Relaxed structures from a DFT study of N on C's site in C (Fd-3m)

They can include metastable forms, forms that only their symmetry keeps from distorting, and reference structures, such as a clean host or a free molecule. Many lattices were held, and may come from another functional. Learned potentials proposed many of the starting structures, and made any amorphous part.

A supercell with the defect (95 C and 1 N atoms, charge -1), relaxed in r2SCAN:
96
Lattice="-7.1196 3.5598 3.5598 -7.1196 -5.3397 1.7799 0 1.7799 8.8994" pbc="T T T"
C -4.008 -2.231 1.33
C -2.227 -0.447 1.341
C -6.681 -4.9 2.221
C -4.91 -3.128 2.205
C -3.123 -1.342 2.229
C -4.897 0.433 2.233
C -1.344 0.437 2.229
C -7.576 -4.011 3.108
C -5.819 -2.234 3.079
C -3.999 -0.471 3.131
C -7.545 -0.443 3.13
C -5.778 1.327 3.119
C -2.227 1.329 3.12
C -10.237 -3.118 4.002
C -6.698 -3.128 3.993
C -4.923 -1.4 3.98
C -8.455 -1.334 4.004
C -6.658 0.429 4.019
C -3.112 0.431 4.022
C -8.453 2.222 4.012
C -4.894 2.214 4.004
C -11.124 -2.236 4.883
C -7.569 -2.23 4.89
C -5.76 -0.469 4.906
C -9.347 -0.449 4.892
C -2.206 -0.427 4.938
C -7.563 1.326 4.905
C -3.999 1.325 4.898
C -5.79 3.1 4.889
C -8.454 -3.116 5.786
C -10.242 -1.355 5.766
C -6.673 -1.337 5.783
C -8.469 0.439 5.795
C -4.877 0.429 5.793
C -1.305 0.476 5.781
C -6.68 2.214 5.79
C -3.114 2.224 5.786
C -2.947 -1.162 5.95
C -11.133 -0.483 6.637
C -7.544 -3.988 6.676
C -9.347 -2.228 6.67
C -5.76 -2.212 6.653
C -7.567 -0.445 6.674
C -3.953 -0.423 6.692
C -9.37 1.334 6.692
C -5.778 1.327 6.675
C -2.215 1.348 6.68
C -7.579 3.099 6.681
C -6.656 -3.1 7.549
C -4.879 -1.325 7.548
C -10.304 0.414 7.537
C -12.03 -1.357 7.552
C -8.468 -1.326 7.56
C -6.677 0.446 7.566
C -3.118 0.475 7.596
C -8.477 2.223 7.579
C -4.896 2.224 7.567
C -6.694 3.988 7.562
N -11.327 1.125 8.252
C -11.128 -2.231 8.448
C -7.562 -2.214 8.445
C -12.939 -0.482 8.446
C -5.778 -0.444 8.446
C -9.371 -0.429 8.454
C -7.571 1.336 8.454
C -3.998 1.354 8.473
C -5.787 3.113 8.451
C -8.453 -3.107 9.342
C -10.242 -1.332 9.339
C -6.679 -1.33 9.334
C -12.043 0.417 9.282
C -4.896 0.447 9.344
C -8.476 0.46 9.342
C -6.674 2.227 9.346
C -3.118 2.235 9.355
C -9.346 -2.219 10.232
C -5.79 -2.23 10.22
C -11.12 -0.43 10.21
C -7.579 -0.438 10.219
C -5.786 1.332 10.233
C -9.326 1.384 10.249
C -7.549 3.122 10.239
C -4 3.117 10.237
C -12.017 -1.328 11.114
C -8.464 -1.332 11.118
C -6.694 0.443 11.11
C -10.233 0.463 11.11
C -6.668 4.005 11.125
C -8.428 2.223 11.152
C -12.897 -0.44 12.006
C -9.347 -0.439 12.006
C -11.119 1.339 12.004
C -9.335 3.121 12.026
C -7.562 4.893 12.013
C -12.013 0.444 12.894
C -10.234 2.226 12.903

A supercell with the defect (95 C and 1 N atoms, charge -1), relaxed in HSE06:
96
Lattice="-7.1196 3.5598 3.5598 -7.1196 -5.3397 1.7799 0 1.7799 8.8994" pbc="T T T"
C -4.009 -2.23 1.33
C -2.227 -0.447 1.341
C -6.68 -4.9 2.22
C -4.91 -3.128 2.205
C -3.123 -1.342 2.228
C -4.897 0.433 2.233
C -1.344 0.438 2.229
C -7.576 -4.011 3.108
C -5.82 -2.234 3.078
C -3.999 -0.471 3.131
C -7.545 -0.443 3.131
C -5.778 1.327 3.119
C -2.227 1.329 3.12
C -10.236 -3.118 4.002
C -6.697 -3.127 3.993
C -4.922 -1.401 3.98
C -8.455 -1.334 4.004
C -6.658 0.429 4.019
C -3.111 0.431 4.022
C -8.453 2.222 4.012
C -4.894 2.214 4.004
C -11.124 -2.236 4.883
C -7.569 -2.229 4.891
C -5.76 -0.469 4.906
C -9.347 -0.449 4.892
C -2.204 -0.425 4.938
C -7.563 1.326 4.905
C -3.999 1.325 4.898
C -5.79 3.1 4.889
C -8.454 -3.116 5.786
C -10.242 -1.355 5.765
C -6.673 -1.337 5.783
C -8.469 0.44 5.795
C -4.876 0.43 5.794
C -1.304 0.476 5.782
C -6.68 2.214 5.79
C -3.114 2.223 5.786
C -2.946 -1.16 5.951
C -11.133 -0.484 6.636
C -7.544 -3.987 6.676
C -9.347 -2.227 6.67
C -5.76 -2.213 6.652
C -7.567 -0.445 6.674
C -3.954 -0.421 6.694
C -9.371 1.334 6.692
C -5.778 1.327 6.675
C -2.215 1.347 6.68
C -7.58 3.099 6.681
C -6.656 -3.1 7.549
C -4.878 -1.325 7.549
C -10.305 0.414 7.537
C -12.029 -1.357 7.552
C -8.468 -1.326 7.56
C -6.678 0.446 7.566
C -3.117 0.476 7.597
C -8.476 2.223 7.579
C -4.896 2.224 7.567
C -6.695 3.988 7.562
N -11.336 1.117 8.244
C -11.128 -2.231 8.449
C -7.562 -2.214 8.445
C -12.941 -0.483 8.446
C -5.778 -0.444 8.446
C -9.371 -0.428 8.454
C -7.571 1.336 8.455
C -3.998 1.355 8.474
C -5.787 3.113 8.451
C -8.453 -3.107 9.342
C -10.242 -1.333 9.339
C -6.679 -1.33 9.335
C -12.043 0.417 9.281
C -4.896 0.447 9.344
C -8.476 0.46 9.343
C -6.674 2.227 9.346
C -3.118 2.235 9.355
C -9.346 -2.219 10.232
C -5.79 -2.23 10.22
C -11.12 -0.429 10.209
C -7.579 -0.438 10.219
C -5.787 1.331 10.233
C -7.55 3.122 10.24
C -4.001 3.118 10.237
C -9.324 1.382 10.251
C -12.017 -1.328 11.114
C -8.463 -1.332 11.118
C -6.694 0.442 11.109
C -10.232 0.463 11.109
C -6.668 4.005 11.125
C -8.427 2.223 11.153
C -12.897 -0.44 12.007
C -9.347 -0.439 12.007
C -11.119 1.339 12.004
C -9.336 3.121 12.025
C -7.562 4.893 12.013
C -12.013 0.444 12.894
C -10.234 2.226 12.903

A supercell with the defect (95 C and 1 N atoms, charge -1), relaxed in PBEsol:
96
Lattice="-7.1196 3.5598 3.5598 -7.1196 -5.3397 1.7799 0 1.7799 8.8994" pbc="T T T"
C -4.009 -2.231 1.33
C -2.227 -0.448 1.34
C -6.681 -4.9 2.22
C -4.91 -3.128 2.205
C -3.123 -1.342 2.228
C -4.897 0.433 2.233
C -1.344 0.437 2.228
C -7.576 -4.011 3.108
C -5.818 -2.235 3.08
C -3.999 -0.47 3.131
C -7.545 -0.444 3.13
C -5.779 1.327 3.119
C -2.226 1.329 3.119
C -10.237 -3.118 4.002
C -6.697 -3.127 3.994
C -4.921 -1.398 3.981
C -8.455 -1.334 4.004
C -6.659 0.429 4.019
C -3.112 0.431 4.02
C -8.453 2.222 4.011
C -4.894 2.214 4.004
C -11.124 -2.237 4.883
C -7.569 -2.23 4.89
C -5.76 -0.468 4.906
C -9.348 -0.449 4.892
C -2.204 -0.426 4.934
C -7.563 1.325 4.904
C -3.999 1.325 4.898
C -5.79 3.1 4.889
C -8.454 -3.116 5.786
C -10.242 -1.355 5.766
C -6.674 -1.337 5.783
C -8.469 0.439 5.795
C -4.878 0.43 5.792
C -1.306 0.475 5.781
C -6.68 2.214 5.79
C -3.114 2.224 5.786
C -2.947 -1.161 5.949
C -11.134 -0.482 6.638
C -7.544 -3.987 6.676
C -9.347 -2.228 6.67
C -5.76 -2.212 6.654
C -7.567 -0.445 6.674
C -3.957 -0.423 6.692
C -9.37 1.334 6.692
C -5.778 1.328 6.675
C -2.216 1.347 6.679
C -7.579 3.099 6.68
C -6.656 -3.1 7.55
C -4.88 -1.325 7.549
C -10.302 0.415 7.538
C -12.029 -1.357 7.553
C -8.469 -1.326 7.56
C -6.678 0.447 7.566
C -3.118 0.474 7.594
C -8.477 2.223 7.577
C -4.896 2.224 7.567
C -6.694 3.988 7.562
N -11.322 1.131 8.259
C -11.128 -2.231 8.448
C -7.562 -2.215 8.445
C -12.938 -0.481 8.445
C -5.778 -0.444 8.446
C -9.37 -0.429 8.455
C -7.571 1.336 8.454
C -3.999 1.354 8.473
C -5.787 3.113 8.451
C -8.453 -3.108 9.342
C -10.243 -1.333 9.339
C -6.679 -1.33 9.335
C -12.042 0.418 9.284
C -4.896 0.446 9.344
C -8.476 0.458 9.342
C -6.674 2.227 9.346
C -3.118 2.235 9.355
C -9.346 -2.219 10.232
C -5.79 -2.23 10.22
C -11.12 -0.43 10.211
C -7.578 -0.439 10.22
C -5.787 1.332 10.233
C -9.325 1.379 10.249
C -7.55 3.121 10.239
C -4 3.118 10.237
C -12.017 -1.328 11.114
C -8.463 -1.332 11.118
C -6.694 0.443 11.11
C -10.233 0.461 11.11
C -6.669 4.005 11.124
C -8.429 2.223 11.151
C -12.897 -0.44 12.006
C -9.347 -0.439 12.007
C -11.119 1.339 12.004
C -9.336 3.121 12.025
C -7.562 4.893 12.012
C -12.013 0.444 12.894
C -10.234 2.226 12.903

A supercell with the defect (95 C and 1 N atoms, charge -1), relaxed in RPBE:
96
Lattice="-7.1196 3.5598 3.5598 -7.1196 -5.3397 1.7799 0 1.7799 8.8994" pbc="T T T"
C -4.009 -2.231 1.33
C -2.227 -0.447 1.34
C -6.681 -4.9 2.22
C -4.91 -3.128 2.205
C -3.123 -1.342 2.228
C -4.897 0.433 2.232
C -1.344 0.437 2.228
C -7.576 -4.011 3.108
C -5.818 -2.235 3.08
C -3.999 -0.469 3.13
C -7.545 -0.444 3.13
C -5.779 1.328 3.119
C -2.227 1.329 3.12
C -10.237 -3.118 4.002
C -6.697 -3.127 3.994
C -4.922 -1.397 3.98
C -8.455 -1.334 4.004
C -6.659 0.43 4.019
C -3.112 0.431 4.02
C -8.454 2.222 4.012
C -4.894 2.214 4.004
C -11.124 -2.236 4.883
C -7.569 -2.23 4.89
C -5.76 -0.467 4.906
C -9.347 -0.449 4.892
C -2.205 -0.427 4.935
C -7.563 1.325 4.904
C -3.999 1.325 4.898
C -5.79 3.1 4.889
C -8.454 -3.116 5.786
C -10.242 -1.355 5.766
C -6.674 -1.337 5.783
C -8.469 0.44 5.795
C -4.878 0.429 5.792
C -1.306 0.475 5.781
C -6.68 2.214 5.79
C -3.114 2.224 5.786
C -2.947 -1.161 5.949
C -11.133 -0.482 6.638
C -7.544 -3.988 6.676
C -9.347 -2.228 6.67
C -5.761 -2.213 6.654
C -7.566 -0.445 6.674
C -3.956 -0.423 6.692
C -9.369 1.334 6.692
C -5.778 1.327 6.675
C -2.216 1.347 6.679
C -7.579 3.099 6.68
C -6.656 -3.1 7.55
C -4.88 -1.326 7.549
C -10.301 0.414 7.538
C -12.029 -1.357 7.553
C -8.468 -1.326 7.56
C -6.678 0.446 7.566
C -3.118 0.474 7.594
C -8.477 2.222 7.577
C -4.896 2.224 7.567
C -6.694 3.988 7.562
N -11.32 1.133 8.261
C -11.128 -2.231 8.448
C -7.562 -2.215 8.445
C -12.938 -0.481 8.446
C -5.778 -0.444 8.446
C -9.37 -0.429 8.454
C -7.571 1.335 8.454
C -3.999 1.354 8.473
C -5.787 3.113 8.451
C -8.453 -3.108 9.342
C -10.242 -1.333 9.339
C -6.679 -1.33 9.335
C -12.043 0.417 9.285
C -4.896 0.446 9.344
C -8.476 0.458 9.342
C -6.674 2.227 9.346
C -3.118 2.235 9.355
C -9.346 -2.219 10.232
C -5.79 -2.23 10.22
C -11.12 -0.43 10.211
C -7.578 -0.439 10.219
C -5.787 1.332 10.233
C -9.326 1.38 10.249
C -7.55 3.121 10.239
C -4.001 3.117 10.237
C -12.017 -1.328 11.114
C -8.463 -1.332 11.118
C -6.694 0.443 11.11
C -10.233 0.461 11.11
C -6.669 4.005 11.124
C -8.429 2.223 11.151
C -12.898 -0.44 12.007
C -9.347 -0.439 12.007
C -11.119 1.339 12.004
C -9.336 3.121 12.025
C -7.563 4.893 12.012
C -12.013 0.444 12.894
C -10.234 2.226 12.903
